Calculated properties

r2SCAN+rVV10 run on CdAs2 [P-3m1] finished: density of states within about 0.4 eV of the Fermi level = 0.344 states/eV per atom
AM05 run on La6AlInC2 [Fm-3m] finished: density of states within about 0.4 eV of the Fermi level = 0.801 states/eV per atom
WC run on Y2C electride [R-3m] finished: density of states within about 0.4 eV of the Fermi level = 0.825 states/eV per atom
LDA run on Ir2CdAl [Cmmm] finished: density of states within about 0.4 eV of the Fermi level = 0.479 states/eV per atom
BLYP run on ZnAl4Si [I41/amd] finished: density of states within about 0.4 eV of the Fermi level = 0.378 states/eV per atom
optB88-vdW run on Ga2Al4N5P [P3m1], +0.75% biaxial strain in the (11-20) plane finished: density of states within about 0.4 eV of the Fermi level = 0.057 states/eV per atom
AM05 run on Pt4Pd6LiAu [I4/mmm] finished: density of states within about 0.4 eV of the Fermi level = 1.325 states/eV per atom
HISS run on CrWPt2 [C2/m] finished: density of states within about 0.4 eV of the Fermi level = 0.374 states/eV per atom, spin polarisation near the Fermi level = 2.69 %, largest spin moment on one atom = 3.656 μB
optB86b-vdW run on WZrC2 [P-6], on the lattice of WTiC2 finished: density of states within about 0.4 eV of the Fermi level = 0.539 states/eV per atom
rMS-RPBEl run on PbGeTe4 [I422] finished: density of states within about 0.4 eV of the Fermi level = 0.252 states/eV per atom
r²SCAN run on Hf5ZrGa3N3 [Cm] finished: density of states within about 0.4 eV of the Fermi level = 0.333 states/eV per atom, highest zone-centre vibration of the computed cell = 546.5 cm⁻¹, energy of mixing from Hf2GaN and Zr2GaN in the R3m structure = 0.997 meV/atom
N12 run on Zr3C2P [P6_3/mmc] finished: density of states within about 0.4 eV of the Fermi level = 0.287 states/eV per atom
GGA-PBEsol run on Fe3Cd [Cmmm] (remark: doubtful: the cells may differ in a second way, such as a distortion that only some of them made, so their differences needn't come from the stated change) finished: density of states within about 0.4 eV of the Fermi level = 0.924 states/eV per atom, spin polarisation near the Fermi level = -37.18 %
r2SCAN-L run on TiNb3Al4 [Pm] finished: density of states within about 0.4 eV of the Fermi level = 0.620 states/eV per atom, energy of mixing from TiAl and NbAl in the Pnma structure = -1.986 meV/atom
mTASK run on Ru3RhSn8 [P422], -1% biaxial strain in the (100) plane finished: density of states within about 0.4 eV of the Fermi level = 0.484 states/eV per atom
TASK run on Zr2VCrGe2 [Immm] finished: density of states within about 0.4 eV of the Fermi level = 0.734 states/eV per atom, spin polarisation near the Fermi level = 30.39 %, largest spin moment on one atom = 3.617 μB
HSE run on FeN [I4/mmm] finished: density of states within about 0.4 eV of the Fermi level = 0.211 states/eV per atom, largest spin moment on one atom = 4.018 μB
SCAN run on W4V2CN5 [P3m1] finished: density of states within about 0.4 eV of the Fermi level = 0.526 states/eV per atom
GGA-PBEsol run on Co5NiPt3 [P31m] finished: density of states within about 0.4 eV of the Fermi level = 1.011 states/eV per atom, spin polarisation near the Fermi level = -59.95 %, shear modulus (Hill average) = 117.5 GPa, Young's modulus (Hill average) = 304.8 GPa, highest zone-centre vibration of the computed cell = 296.3 cm⁻¹, largest spin moment on one atom = 1.841 μB
LDA run on Ta3C2S [P6_3/mmc] finished: density of states within about 0.4 eV of the Fermi level = 0.324 states/eV per atom
r²SCAN run on NiAgIn2 [P-3m1] finished: density of states within about 0.4 eV of the Fermi level = 0.458 states/eV per atom, highest zone-centre vibration of the computed cell = 222.0 cm⁻¹
HSE run on FeRuIr6 [Cmmm] (remark: not the ground state) finished: density of states within about 0.4 eV of the Fermi level = 0.574 states/eV per atom, spin polarisation near the Fermi level = -2.07 %, largest spin moment on one atom = 3.649 μB
vdW-DF2 run on Hf3Fe2Ni [P4/mmm] finished: density of states within about 0.4 eV of the Fermi level = 0.843 states/eV per atom
LDA run on Ca6MgCd3InGa [I4mm] finished: density of states within about 0.4 eV of the Fermi level = 0.596 states/eV per atom